## YBa (P3̄m1, no. 164)
HSE results
E_f: 0.19 eV atom⁻¹

## H₂GaBr₅ (P1, no. 1)
r2SCAN+rVV10 results
calculated energy band gap: 3.88 eV

## Li₂CsAsBr₆ (R3̄, no. 148)
GAM results
remark: doubtful: it includes the strain energy of another functional's geometry
E_f: -1.16 eV atom⁻¹

## ordered HfS₀.₅Se₀.₅Te (Imm2, no. 44)
r²SCAN results
E_f: -1.11 eV atom⁻¹